Calculated properties

Compound	Space group	Functional	Formation energy from the elements [eV/atom]
MnSi3P3	P21	DFT (r2SCAN)	-0.19